First-principles data

hexagonal Ni<sub>3</sub>Sn; GGA-PBEsol; DOS near E<sub>F</sub> (about ±0.2 eV) 0.590 states/eV per atom
ScGe3BiTe6 (space group R3m), at 6 GPa; r²SCAN+rVV10; computed band gap 0.00 eV
Pb2CdSnS4 (space group P4mm), +1.5% biaxial strain in the (001) plane; BEEF-vdW; volume per atom 26.6 Å³/atom
Ba<sub>4</sub>Hf<sub>3</sub>S<sub>10</sub> (space group I4/mmm), +2.4% shear strain between [100] and [001]; r²SCAN; nearest-neighbor distance averaged over all atoms 2.674 Å; distance from barium to the closest atom in its first coordination shell 3.122 Å; d<sub>max</sub> from Ba to its first coordination shell 3.601 Å
RbSrSb (space group P6<sub>3</sub>/mmc), on the lattice of KSrSb; HSE06; computed minimum direct band gap 1.308 eV
NiCN2 (space group Cmcm); PBEsol+SOC; net spin moment 0.00 Bohr magnetons per atom
Sr<sub>2</sub>Pb<sub>4</sub>O<sub>4</sub>BrCl<sub>3</sub> (space group P1); HSE06; computed minimum direct band gap 3.464 eV
YSc4N5 (space group I4/m); r²SCAN; bulk modulus B 199 GPa
Hf<sub>3</sub>Pd<sub>2</sub>Al<sub>3</sub> (space group P-62m), -2% uniaxial strain along [1-100]; r²SCAN-L; volume per atom 18.2 Å³/atom
RuCuP (space group F-43m); GGA-PBEsol; ΔH<sub>f</sub> -0.26 eV atom⁻¹
CoNiCuAl<sub>2</sub> (space group P3m1), at 3 GPa; EAM (force field); volume per atom 14.5 Å³/atom
C<sub>4</sub>H<sub>7</sub>BrINTe<sub>2</sub> (space group Cc); HSE06; unit-cell edge length a 18.64 Å; lattice parameter b 6.492 Å; lattice parameter c 13.34 Å; ρ<sub>calc</sub> 2.987 g/cc; nearest-neighbor distance averaged over all atoms 1.472 Å; lattice parameter β (conventional cell) 133.0 °